Calculated properties

Ca2VTaO6 (P4/mmm) by GGA-PBEsol -> D(E) averaged from about 0.4 eV below to about 0.4 eV above E_F 0.256 states/eV per atom, spin polarization ratio near the Fermi energy 55.50 %, maximum atom-resolved spin moment 1.254 Bohr magnetons